Task: estimate the r²SCAN+D3(BJ)-ATM result for an atomically thin sheet of tetragonal Y2O2BrI (space group P4mm) (1 monolayer).
Answer: formation energy per atom -3.2 eV/atom

Q: What does PET-OMat-S (machine-learned potential) give for Fe2Pt4Ni3 (space group C2/m)?
A: The modulus of rigidity (Hill average) is 101.9 GPa, the Hill-averaged Young's modulus is 262.0 GPa, the νH is 0.286, the longitudinal sound velocity vl (polycrystalline) is 4.721 km s⁻¹, the aggregate shear-wave velocity VS is 2.585 km s⁻¹ and the Debye temperature ΘD from the average sound velocity is 365.7 K.

Task: estimate the DFT-r2SCAN result for neutral antisite Ag on the Cu sublattice (Ag(Cu)) in tetragonal Pd3AgCu2 (space group P4/mmm) (24-atom supercell).
Answer: density of states within about 0.4 eV of the Fermi energy 0.907 states/eV per atom

Q: What does DFT-HSE06 give for the (010) face of monoclinic PbCdOCl2 (space group P2_1/c) (18.1-Å-thick slab)?
A: The calculated minimum direct band gap is 4.513 eV.

Q: What does r²SCAN+SOC give for the (100) face of monoclinic Zr2Pt2Ga (space group C2/c) (17.7-Å-thick slab)?
A: The work function is 3.9 eV.

Task: estimate the HISS result for the (100) face of tetragonal YCo2Si2 (space group I4/mmm) (9.6-Å-thick slab).
Answer: density of states within about 0.2 eV of the Fermi energy 0.345 states/eV per atom

Q: What does DFT-PBEsol give for Ag replacing vanadium (Ag(V)) in L12 VPd3 (1/8 substitution) (remark: doubtful)?
A: The substitutional energy is 0.0 eV.

Task: estimate the DFT-HSE06 result for rhombohedral RuNi2Cu2 (space group R-3m).
Answer: density of states within about 0.2 eV of the Fermi energy 0.460 states/eV per atom